{"compound": "MgGe2O5", "space_group": "P-1, #2", "system": "Cr substituting for Mg, in the growth limit that most favours this defect", "method": "r²SCAN with HSE06 band edges", "remark": "further charges may be stable", "formation energy at the VBM for charge state +4 [eV]": -3.82, "formation energy at the VBM for charge state +3 [eV]": -3.96, "formation energy at the VBM for charge state +2 [eV]": -3.40, "formation energy at the VBM for charge state +1 [eV]": -2.66, "formation energy at the VBM for charge state 0 [eV]": 1.32}
{"compound": "monoclinic digallium trisulfide", "space_group": "Cc, #9", "system": "antisite S on the Ga sublattice, Wyckoff site 4a, x = 0, y = 0.07, z = 0", "method": "r²SCAN with HSE06 band edges", "remark": "further charges may be stable", "luminescence band width at room temperature for capture of an electron by the defect with charge 0 [eV]": 0.43}
{"compound": "HgBeSe2", "space_group": "I-42d, #122", "system": "Be interstitial", "method": "r²SCAN with HSE06 band edges", "unpaired electron number in the q = +2 state": 0.00, "unpaired electron number in the q = +1 state": 1, "unpaired electron number in the q = 0 state": 0.00}
{"compound": "Cu2HgSiTe2Se2(110) surface", "space_group": "C2, #5", "system": "half a plane of Hg termination above Te, from the bulk band edges", "method": "HSE06", "ionisation energy [eV]": 4.99}
{"compound": "SrS2", "space_group": "I4/mcm", "system": "(101) surface, ending in half a plane of Sr over S, from the bulk band edges", "method": "HSE06", "ionisation energy [eV]": 3.97}
{"compound": "Zn5SeS4", "space_group": "I-4m2", "system": "Se vacancy", "method": "r²SCAN with HSE06 band edges", "unpaired electron number in the q = +2 state": 0.00, "unpaired electron number in the q = 0 state": 0.00, "unpaired electron number in the q = -1 state": 1, "unpaired electron number in the q = -2 state": 0.00}
{"compound": "Cu2CdGeSeS3(010) surface", "space_group": "Cm, #8", "system": "half a plane of CuS termination above CdGeSeS, from the bulk band edges", "method": "r²SCAN", "electron affinity [eV]": 5.07}
{"compound": "V3Si0.75Ir0.25", "space_group": "Pm-3n", "system": "random alloy", "method": "r²SCAN", "formation energy from the elements [eV per atom]": -0.52}
{"compound": "NixCu1−xNb2O6 (x = 0.667)", "space_group": "Pbcn, #60", "system": "random alloy", "method": "HSE06", "remark": "The cell didn't keep the structure that is given, since the atoms of one kind of site moved 0.08 Å together, so its values are those of a distorted form", "theoretical electronic band gap [eV]": 3.43}
{"compound": "triiron tetraoxide (Fe3O4)", "space_group": "Cmcm, #63", "system": "(001) facet, FeO termination above O, from the bulk band edges", "method": "r²SCAN+U", "ionisation energy [eV]": 5.63}
{"compound": "SrSi0.125Ge0.875O3", "space_group": "C2/c", "system": "random alloy", "method": "r²SCAN", "mixing enthalpy ΔH_mix [meV/atom]": 1.3, "regular solution parameter Ω [eV per shared site]": 0.061, "ρ_calc [g/cm³]": 4.25, "(V − V_Vegard)/V_Vegard [%]": 0.0}
{"compound": "CdIn4As4Se", "space_group": "R3m, #160", "system": "Cd and In on each other's sites, charge: 0", "method": "r²SCAN+rVV10", "formation energy of a close antisite pair [eV]": 0.24}